a free-standing (110) film of 8 cation layers cut from tetragonal (P42/nmc) Hf0.5Zr0.5O2, indexed on a 3.6 × 3.6 × 5.2 Å cell, Hf and Zr in alternate planes, with 2 H2O taken up on each face per 26 Å² cell
functional: r2SCAN+rVV10
remark: this method missed its lab check; the bare film is only metastable; it may have no barrier to the lower form; only metastable
E_ads per H₂O on the clean slab (negative if exothermic): -1.883 eV